Computed values

When In1 N6 Sc4 Y1 in Cm, no. 8 (-3% uniaxial strain along [010]) is calculated with PBEsol, the hole conductivity effective mass (directional harmonic mean) is 0.399 m_0, the strain-induced change in total energy is 11.79 meV per atom and the uniaxial tensile stress (negative in compression) is -10.80 GPa.
When alpha-Si<sub>3</sub>N<sub>4</sub> (-1% biaxial strain in the (0001) plane) is calculated with PBEsol, the hole conductivity effective mass (directional harmonic mean) is 1.443 m_0, the strain-induced change in total energy is 3.261 meV per atom and the ⟨σ<sub>∥</sub>⟩ (tension positive) is -4.824 GPa.
We ran GFN1-xTB (tight binding) on Mo2 S3 Se5 W2 in P3m1, no. 156 (-1% biaxial strain in the (0001) plane) and found that its hole conductivity effective mass (directional harmonic mean) is 1.183 m_0, its strain-induced change in total energy is 2.210 meV per atom and its ⟨σ<sub>∥</sub>⟩ (tension positive) is -1.950 GPa.
We ran mBJ on MgCd2ZnS4 in P3m1 (-0.8% uniaxial strain along [11-20]) and found that its hole conductivity effective mass (directional harmonic mean) is 0.798 m_0.